optB86b-vdW predicts that a sheet of WSeTe (two layers, parallel, Se over W) has a theoretical min. direct gap of 1.005 eV. LDA predicts that a sheet of MoSe2 (two layers, turned 180°, Se over Se) has a theoretical min. direct gap of 1.565 eV. PBE+SOC predicts that a two-dimensional (2D) nanosheet of MoSeTe (2L, parallel, top-layer Te over bottom-layer Se) has a theoretical min. direct gap of 0.690 eV. HSE06 predicts that a two-dimensional (2D) nanosheet of PtSSe (180°-twisted bilayer, Se-on-Se stacking) has a theoretical min. direct gap of 1.834 eV. LDA predicts that a two-dimensional (2D) nanosheet of BiSbSe2Te (two monolayers in the same orientation, selenium above selenium) has a theoretical min. direct gap of 0.800 eV. LDA predicts that a two-dimensional (2D) nanosheet of stannic sulfide (180°-twisted bilayer, S-on-S stacking) has a theoretical min. direct gap of 1.626 eV. MS2 predicts that a sheet of MoS2 (two layers, parallel, S over a hollow) has a theoretical min. direct gap of 1.689 eV. HSE06+D3(BJ) predicts that a two-dimensional (2D) nanosheet of InGaS2 (two monolayers stacked with a 180° twist, sulfur above gallium) has a theoretical min. direct gap of 2.284 eV. PBEsol+D3(BJ) gives a two-dimensional (2D) nanosheet of Sb2SSeTe (two monolayers stacked with a 180° twist, tellurium above antimony) a theoretical min. direct gap of 0.487 eV. r2SCAN predicts that a sheet of HgGeSe2 (two layers, turned 180°, Se over Se) (remark: doubtful: the gap is so narrow that the bands may be crossed or inverted) has a theoretical min. direct gap of 0.169 eV. LDA gives a two-dimensional (2D) nanosheet of Ga2SeS (two monolayers stacked with a 180° twist, sulfur over hollow sites) a theoretical min. direct gap of 1.521 eV. rev-vdW-DF2 gives a two-dimensional (2D) nanosheet of cadmium dichloride (2L, parallel, top-layer Cl over bottom-layer Cd) a theoretical min. direct gap of 3.570 eV. PBE+D3(BJ) gives a two-dimensional (2D) nanosheet of InAlO3 a theoretical min. direct gap of 1.626 eV. HSE06 gives a two-dimensional (2D) nanosheet of GeBiSbTe4 a theoretical min. direct gap of 0.821 eV. HSE06@PBE predicts that a two-dimensional (2D) nanosheet of indium(II) sulfide (two monolayers in the same orientation, sulfur above sulfur) has a theoretical min. direct gap of 2.332 eV. PBE+D3(BJ) gives a two-dimensional (2D) nanosheet of SnZnSe2 a theoretical min. direct gap of 1.361 eV. PBE+D3 gives a two-dimensional (2D) nanosheet of BiSbSeTe2 a theoretical min. direct gap of 0.976 eV. HSE06 predicts that a two-dimensional (2D) nanosheet of BiSbSe3 has a theoretical min. direct gap of 1.492 eV. HSEsol predicts that a two-dimensional (2D) nanosheet of Zn2AsBr (180°-twisted bilayer, Br-on-Br stacking) has a theoretical min. direct gap of 0.530 eV. HSE06@PBE predicts that a sheet of MoTe2 (two layers, turned 180°, Te over Mo) has a theoretical min. direct gap of 1.464 eV. LDA predicts that a two-dimensional (2D) nanosheet of tungsten(IV) telluride (two monolayers stacked with a 180° twist, tellurium above tungsten) has a theoretical min. direct gap of 1.038 eV. HSE06 gives a two-dimensional (2D) nanosheet of titanium(IV) selenide a theoretical min. direct gap of 1.698 eV. optB88-vdW predicts that a two-dimensional (2D) nanosheet of gallium monosulfide (two monolayers stacked with a 180° twist, sulfur above gallium) has a theoretical min. direct gap of 1.909 eV. HSE06 gives a two-dimensional (2D) nanosheet of tungsten(IV) sulfide a theoretical min. direct gap of 2.393 eV.